1. monoclinic zirconium(IV) oxide (space group P2$_{1}$/c, #14), Zr-site Pd (Pd$_{\mathrm{Zr}}$), charge +1, spin 1/2, about C1 symmetry, nucleus: Zr with 7 O at 2.04 to 2.30 Å, 4.78 Å from the atom with the most spin: DD-PBE0 on HSE06 geometries (remark: hardly checked against measurements for such a metal; a lower, rearranged state exists; the isotropic part is numerically unsure by about 3 MHz; the isotropic part lacks core polarization) a$_{iso}$(⁹¹Zr) -0.57 MHz